{"formula": "C₂H₆ on pristine cubic (bixbyite) In₂O₃(111)", "case": "0.56 intact molecules per nm²", "xc": "r2SCAN+rVV10", "d_min(H_ads···In_surf), nonbonded [angstrom]": 2.65, "largest change in carbon-hydrogen bond length on adsorption [angstrom]": 0.007, "largest change in d(C–C) from the free to the adsorbed molecule [angstrom]": -0.001}